Computed values

Within PBE0-D3(BJ)//ωB97X-D3(BJ), the gas-phase ion-pair formation e⁻ + W(CO)5(NMe3) → W(CO)4(NMe3)⁻ + CO⁺ + e⁻ (remark: not checked against measurements) is found to have a thermodynamic threshold (T = 0 K) of 14.51 eV.

Within HSE06-D3(BJ) on r²SCAN+rVV10 geometries, one CH$_{4}$ molecule on isolated monolayer h-BN perforated by a ten-atom, two-ring pore with 8 edge atoms each passivated by one H (the relaxed defect's two sides differ, and one is called the upper, in its physisorption well on the upper side on the way in) is found to have a theoretical zone-center energy gap in a periodic sheet of 94 atoms of 5.63 eV.

Within rev-vdW-DF2, subsurface oxygen occupying an interstitial position in Ir(100) (most stable subsurface site within 2.15 Å of the surface, 1.7 O per nm²) (remark: the real surface reconstructs, unlike this one) is found to have a lowest of the three vibrational frequencies of O (host atoms fixed) of 452 cm⁻¹, a vibrational wavenumber of O in the frozen host (intermediate mode of three) of 478 cm⁻¹ and a vibrational wavenumber of O in the frozen host (highest of its three modes) of 501 cm⁻¹.

Within transition-state theory on HSE06-D3(BJ)//r²SCAN+rVV10 with a CCSD(T) cluster correction, the reaction Si-O-H* + GaMe3 → Si-O-GaMe2* + CH4 (next cycle's ligand exchange; following O-H* + SiCl4 → O-SiCl3* + HCl and then O-SiCl3* + H2O → O-SiCl2(OH)* + HCl and then O-SiCl2(OH)* + H2O → O-SiCl(OH)2* + HCl and then O-SiCl(OH)2* + H2O → O-Si(OH)3* + HCl; the grafted Si is bonded to one O of the surface) on α-cristobalite SiO$_{2}$(101) surface with 4.9 single silanol groups/nm² (computational cell spanning 1.63 nm^2) (remark: r2SCAN+rVV10 missed its lab check on barriers) is found to have a log10 of the barrier-crossing rate in s⁻¹ per vacant site from the gas phase at 100 °C and 1 Torr of -0.1, a log10 of the barrier-crossing rate in s⁻¹ per vacant site from the gas phase at 200 °C and 1 Torr of 0.0, a log10 of the barrier-crossing rate in s⁻¹ per vacant site from the gas phase at 300 °C and 1 Torr of 0.1, a log10 of the barrier-crossing rate in s⁻¹ per vacant site from the gas phase at 400 °C and 1 Torr of 0.2, a log10 k for the surface reaction of the adsorbed reactant (k in s⁻¹, 100 °C) of 1.4 and a log10 k for the surface reaction of the adsorbed reactant (k in s⁻¹, 200 °C) of 3.8.

Within HISS, As on O's site in monoclinic ZrO2 (P21/c) (on the O site with 3 Zr neighbours at a mean 2.09 Å, net spin 0 μB at charge +3 and 1 μB at charge +2, in a metastable form at charge +3) (remark: it has rearranged away from the named sites; one charge is never the lowest (negative U); the host also self-traps holes; such values missed their lab check) is found to have an emission linewidth at 0 K for hole capture by the +2 charge state of 0.42 eV.

Within r²SCAN+rVV10//rev-vdW-DF2, CH3CHOH adsorbed on Mo(110) precovered with 1.1 PhMe per nm² (periodic surface cell of 1.75 square nanometres) (remark: the same calculation in rev-vdW-DF2 missed its lab check on clean surfaces) is found to have a formation energy relative to CH$_{4}$(g), H$_{2}$O(g) and H$_{2}$(g) of 1.12 eV.

Within binary-encounter-Bethe (BEB) theory on G0W0 levels//ωB97X-D3(BJ), gaseous B(NH2)3 (name: triaminoborane) (remark: not checked against measurements) is found to have a total ionisation cross section σ$_{ion}$ for 10 eV electrons of 0.185 Å², a total ionisation cross section σ$_{ion}$ for 12 eV electrons of 0.721 Å², a total ionisation cross section σ$_{ion}$ for 15 eV electrons of 1.75 Å², a total ionisation cross section σ$_{ion}$ for 20 eV electrons of 3.82 Å², a total ionisation cross section σ$_{ion}$ for 30 eV electrons of 7.01 Å² and a total ionisation cross section σ$_{ion}$ for 50 eV electrons of 9.78 Å².

Within RPBE on r²SCAN geometries, lanthanum impurity atoms dissolved in AlOs (Pm-3m) (chemical potentials bounded by the elemental phases or spontaneous vacancy formation, competing compounds not considered) (remark: the same calculation in r2SCAN missed its lab check; this route is in doubt) is found to have an equilibrium activation energy for diffusion by the Os vacancy mechanism, relative to its most stable site (Os-rich limit) of 3.64 eV, an Os-rich equilibrium activation enthalpy of diffusion via V_Al, with its most stable site as the zero of energy of 5.49 eV, an Al-rich equilibrium activation enthalpy of diffusion via V_Os, with its most stable site as the zero of energy of 2.91 eV and an equilibrium activation energy for diffusion by the Al vacancy mechanism, relative to its most stable site (Al-rich limit) of 7.67 eV.

Within r²SCAN+rVV10, a surface Si atom (bonded to 3 Si, and to C of the adsorbate; level with the adsorbate-free surface's top heavy atom) beside the adsorbed product of the step Si-H* + CoCp2 → Si-C5H5* + CoH(C5H5) on Si(100)-(2×1):H with H–Si–Si–H dimers (adsorption density 0.85 nm⁻²) (remark: the product may have lower forms) is found to have a shortest Si–Si bond length of 2.36 Å, a maximum Si–Si bond length of 2.40 Å and a bond length between surface Si and adsorbate C of 1.93 Å.

Within rev-vdW-DF2//r²SCAN+rVV10, the reaction H(surface) + 1/2 Cl2(g) → Cl(surface) + 1/2 H2(g) on 4H-SiC(0001) with a full H monolayer on the surface Si atoms, after 6.1 nm⁻² of the H have been replaced by Cl (in-plane supercell area: 0.98 nm2) (remark: r2SCAN+rVV10 missed its lab check on metals; on the hexagonally stacked one of this polytype's two terraces) is found to have a mean ΔE$_{rxn}$ from zero up to this coverage of -1.69 eV.

A C atom (bonded to 3 H and N; one of 6 alike) of intact adsorbed In(NMe2)3 on hydroxylated α-Al$_{2}$O$_{3}$ (0001) facet with bridge-bonded OH at a surface concentration of 15.3/nm² (adsorption density 0.73 nm⁻²) was studied in PBEsol ΔSCF on r²SCAN+rVV10 geometries (remark: not checked against measurements), where its core-level C 1s binding-energy shift (relative to C bonded to 3 H and N in gaseous In(NMe2)3) equals -1.01 eV.

Within PBE0-D3(BJ)//ωB97X-D3(BJ), the gas-phase ion-pair formation e⁻ + Ti(tBu)(OMe)3 → Ti(tBu)(OMe)2⁺ + OCH3⁻ + e⁻ (remark: not checked against measurements) is found to have a thermodynamic threshold (T = 0 K) of 8.85 eV.

An F atom (in BF2; bonded to B, and to Al of the surface) of reacted BF3 (split into BF2 (on Al and N) and F (on Al)) on bare AlN(10-10) (coverage 1.08 per nm²) was studied in r²SCAN+rVV10 (remark: other products may be lower), where its F–B bond length equals 1.44 Å, its interatomic distance of the F-Al bond (adsorbate to substrate) equals 1.92 Å and its vertical position with respect to the top non-H surface atom prior to adsorption equals 1.5 Å.

Within DD-r²SCAN, Ga at the In position next to Mo at the In position in c-indium oxide (lowest-energy structure taken separately for each charge) (remark: not checked against measurements) is found to have a relaxation volume at charge +2, Fermi level at the top of the valence band of -10.2 Å³ and a relaxation volume of the defect with charge +2, electron chemical potential at the CBM of 1.2 Å³.

Fe on Hf's site in monoclinic HfO2 (P21/c) was studied in r²SCAN (remark: this charge state isn't settled), where its μ_Fe in the PAW sphere at defect charge state q = +1 equals 2.66 μ_B, its μ_Fe in the PAW sphere at defect charge state q = 0 equals 3.45 μ_B, its μ_Fe in the PAW sphere at defect charge state q = -1 equals 4.11 μ_B, its μ_Fe in the PAW sphere at defect charge state q = -2 equals 3.65 μ_B and its μ_Fe in the PAW sphere at defect charge state q = -3 equals 3.20 μ_B.

A C atom (bonded to H, 2 C and Ru; C-C 1.44 to 1.49 Å, C-Ru 2.22 Å; one of 2 alike) of intact adsorbed Ru(EtCp)2 on pristine p(2×2)-reconstructed Ge(100) with buckled dimers (adsorption density 0.78 nm⁻²) was studied in r²SCAN on r²SCAN+rVV10 geometries (remark: partly dissociated, with a bond stretched by over 18%), where its net Bader charge of the carbon atom in the ground state equals -0.12 e, its Bader atomic charge q(C) in the core-hole final state, hole charge counted equals -1.17 e and its increase in the adsorbate's Bader electron population with the core hole (an overestimate of the charge transfer) equals 0.39.

Within HSE06, Cd at the Ga position in monoclinic gallium oxide (charge 0, spin 1/2, on the Ga site with 6 O at a mean 2.00 Å, about C1 symmetry, nucleus: Ga with 4 O at 1.82 to 1.88 Å, 1.88 Å from the atom with the most spin) (remark: the isotropic part lacks core polarization) is found to have a gallium-69 hyperfine parameter along the principal axis of weakest coupling of -57.3 MHz, an intermediate-magnitude principal value of the ⁶⁹Ga hyperfine tensor of -61.3 MHz and a gallium-69 hyperfine parameter along the principal axis of strongest coupling of -62.3 MHz.

Ga-site Ge in the core of the 90° Ga-core Shockley partial in gallium arsenide (GaAs) (F-43m) (Burgers vector 1/6⟨112⟩, line along ⟨110⟩, glide plane (111), core structure: glide set, with the double-period reconstruction, one defect per 16.0 Å of line) was studied in r²SCAN, where its Ge nearest-neighbour distance at the dislocation core (q = +1) equals 2.45 Å, its net atomic charge of Ge at the dislocation core from Löwdin population analysis, charge state +1 equals 0.15 e, its distance r from the core center, most stable site, charge state +1 equals 3.0 Å and its excess Voronoi volume of its most stable site in the clean dislocation core, for charge state +1 equals 2.7 %.

Within r²SCAN+rVV10, the reaction Ge-S + H2 → Ge-H + H-S of one molecule with one Ge-S bond in a-GeS$_{2}$ (at one Ge–S–Ge linkage of 104°, 2.14 Å breaking bond selected for a low-energy final state, target Ge bonded to 3 S, leaving S to 2 Ge) (remark: a learned potential made the glass) is found to have a zero-point vibrational energy correction for the pre-reactive complex with respect to the separated molecule and glass of 0.02 eV.

Within PBEsol (partly with r²SCAN force constants) + T-matrix and Boltzmann transport, C on N's site in β-Si3N4 (P63/m) (2c (on the threefold axis) N site, charge +1, C relaxed off the site, no free-carrier scattering, 1e20 defects/cm³, averaged over directions) (remark: the same calculation in r2SCAN missed its lab check on dopants that give free carriers; the defect's scattering is probably a little low; this method makes the pure crystal's conductivity far too high) is found to have an added lattice thermal resistivity Δ(1/κ$_{L}$) at room temperature of 2.8 m K/kW.

Pt at the Ti position in rutile titanium dioxide (net magnetization 0 μB (q = 0), 1 μB (q = -1)) was studied in HISS (remark: depends on the cell's size; from an extrapolated curve; such barriers missed their lab check, and real ones can be far lower), where its classical thermal barrier for electron capture from the 1D configuration-coordinate model, starting charge state 0 equals 0.00 eV and its Marcus barrier for electron capture in charge state 0 equals 0.02 eV.

a slab model of the orthorhombic Pca21 HfO$_{2}$ (001) surface (free-standing, 6 cation layers) (polar axis c, 1×2 cell, with 2 × (OH⁻ added on the positive face and H⁺ added on the negative face), doped with 1 Y for Hf and 1 interstitial H per 52 Å² cell, dopants in the middle layers) was studied in r²SCAN+rVV10 (remark: not checked against measurements; sensitive to the arrangement of H; the k-mesh can miss a band edge), where its IP (P⁻ surface) equals 7.35 eV, its electron affinity E$_{vac}$ − E$_{C}$ on the side with negative bound polarization charge equals 2.80 eV and its theoretical E$_{gap}$ (counting any surface states) equals 4.5 eV.

BCl$_{3}$ on hydroxylated SrO-terminated tetragonal SrTiO$_{3}$(001) with 3.3 μ2-OH (Sr–OH–Sr) and 3.3 lattice OH per nm² (intact molecule, surface coverage 0.83 nm^-2) was studied in r²SCAN+rVV10 (remark: the real surface's reconstruction is left out; the surface is metastable, as it has a lower form; at best metastable, as a reacted form is lower in r2SCAN+rVV10; a bond of the surface opens), where its shortest adsorbate–surface Cl–Sr distance equals 2.94 Å, its shortest adsorbate–surface B–O distance equals 1.36 Å and its largest Δd(B-Cl) on adsorption equals 0.215 Å.

Within RPBE, W at the Ir/TaN coincidence phase boundary, (111) plane of Ir against the Ta-terminated (0001) plane of WC-type TaN (A = 1.02 nm² per solute, coincidence lattice of 16:13 surface meshes, azimuthal rotation 13.9°, TaN strained by 2.7% and 2.7%) (remark: the same calculation in r2SCAN missed its lab check; an idealized interface, with no sites tried inside the TaN; the conductor would break within itself first) is found to have a Rice-Wang change in work of separation per solute atom, solute on the Ir fracture surface (negative if embrittling) of -0.36 eV.

an extra Li atom in amorphous HfAl2O5 (Fermi level at mid-gap) was studied in r²SCAN+rVV10 on r²SCAN geometries (remark: not checked against measurements; a learned potential made the glass), where its most stable charge state equals 1 e.

An ordered monolayer of the amine C10H6F17N (R-NH2 → RNH2*, R = 1H,1H,2H,2H-perfluorodecyl) on uncoated GaN(10-10) substrate (2.03 molecules/nm², 1 per cell) was studied in rev-vdW-DF2 (remark: this kind of calculation missed its lab check; protons moved, so the layer isn't quite the equation's product), where its coating thickness t (highest atom of the surface before coating to highest atom of the monolayer, H ignored) equals 9.0 Å.

Ge segregated at the Σ3 (112)[1-10] symmetric tilt grain boundary in fcc Rh (area per solute atom of 0.71 nm²) was studied in PBEsol (remark: only its sign in r2SCAN was checked against measurements), where its Rice-Wang change in cleavage work per impurity atom (negative when embrittling), impurity at its minimum-energy site on either cleaved surface equals -1.04 eV.

Within B2GP-PLYP-D3(BJ)//ωB97X-D3(BJ), the gas-phase dissociative electron attachment e⁻ + IrCp(CO)(NCMe) → Ir(CO)(NCMe)⁻ (rearranged) + Cp (NCMe: acetonitrile) (remark: not checked against measurements) is found to have a thermodynamic threshold (T = 0 K) of 1.60 eV.

the gas-phase dissociative ionization e⁻ + Ta(SH)5 → Ta(SH)4 + SH⁺ + 2 e⁻ was studied in CCSD(T)//ωB97X-D3(BJ) (remark: not checked against measurements), where its thermodynamic threshold (T = 0 K) equals 12.91 eV.

Within LDA on r²SCAN+rVV10 geometries, a free-standing (001) film of 8 cation layers cut from tetragonal (P42/nmc) Hf0.5Zr0.5O2 (indexed on a 3.6 × 3.6 × 5.2 Å cell, Hf and Zr in alternate planes, with 2 H2O taken up on each face per 26 Å² cell) (remark: the same calculation in r2SCAN+rVV10 missed its lab check; it may have no barrier to the lower form; only metastable) is found to have a surface energy γ (mean of both faces, relative to the crystal and free H2O at 0 K) of -0.5 J m-2 and a binding energy per adsorbed H$_{2}$O relative to the pristine film (negative for favorable binding) of -1.767 eV.

Within r²SCAN, Rh at the Si position in molybdenum disilicide (MoSi$_{2}$) (I4/mmm) (remark: not checked against measurements; may not be converged with the cell's size) is found to have a solution energy of Rh relative to bulk Rh and bulk Si of 2.71 eV.

Within ωB97M-V/SMD//B3LYP-D4 with no outer waters, [VF(OH)$_{3}$(H$_{2}$O)]− in water (trigonal bipyramidal, triplet) is found to have a Wiberg bond order of the V–F bond of 0.41, a lowest Wiberg index between vanadium and a hydroxo ligand of 0.66, a WBI_max(V–OH) of 0.67 and a Wiberg bond index (WBI) of the V–water bond of 0.22.